When the V-Zn-Cd-Sn compound VZnCd2Sn3 (space group C2/m, no. 12) is calculated with DFT (PBEsol) (remark: not the ground state), the average of the 10 shortest interatomic distances from the Sn site is 3.021 angstrom.